Calculated properties

| Compound | Space group | Method | Intraband plasma frequency [eV] |
|---|---|---|---|
| intermetallic Na$_{2}$MgHgSn$_{2}$ | P4/mmm, tetragonal | r2SCAN+rVV10, from the optical spectrum | 7.21 |